Computed values

We ran RPBE on a single Co adatom on Co(0001) with Si in a quarter of its top layer (remark: the same calculation in r2SCAN+rVV10 missed its lab check on metal adatoms; the added element's arrangement is assumed) and found that its adsorption energy from the free atom (negative if bound) is -3.131 eV.
When an individual Ti atom on an uncovered TiN(100) substrate is calculated with r²SCAN+rVV10 (remark: this method missed its lab check on metal adatoms; the program warned about an electronic state), the adsorption energy from the free atom (negative if bound) is -2.718 eV.
We ran r²SCAN+rVV10 on an adsorbed Cu monomer on a pseudomorphic Pt double layer on Ir(111) (remark: this method missed its lab check on metal adatoms; the added element's arrangement is assumed) and found that its adsorption energy from the free atom (negative if bound) is -3.588 eV.
When one adsorbed Co atom on an Mo(100) substrate is calculated with RPBE (remark: the same calculation in r2SCAN+rVV10 missed its lab check on metal adatoms; the program warned about an electronic state; functionals disagree on its spin), the adsorption energy from the free atom (negative if bound) is -4.160 eV.
We ran DFT-PBEsol on a single W adatom on one layer of pseudomorphic W on Ta(110) (remark: the same calculation in r2SCAN+rVV10 missed its lab check on metal adatoms; the added element's arrangement is assumed) and found that its adsorption energy from the free atom (negative if bound) is -7.700 eV.
We ran RPBE on a single Ru adatom on the Cu(100) surface whose outermost layer is one-quarter Al (remark: the same calculation in r2SCAN+rVV10 missed its lab check on metal adatoms; the added element's arrangement is assumed) and found that its adsorption energy from the free atom (negative if bound) is -3.680 eV.
When a single Ru adatom on Ru(0001) with a 3:1 Ru:Pd mixed surface layer is calculated with RPBE (remark: the same calculation in r2SCAN+rVV10 missed its lab check on metal adatoms; the added element's arrangement is assumed), the adsorption energy from the free atom (negative if bound) is -4.986 eV.
We ran rev-vdW-DF2 on a single O adatom on bare GaN(10-10) (remark: not checked against measurements) and found that its adsorption energy from the free atom (negative if bound) is -3.528 eV.